DFT results

## InBiS2 (P2_1/m, no. 11)
HSE06 with spin-orbit coupling results
HSE06 energy gap without minus with spin-orbit interaction: 0.23 eV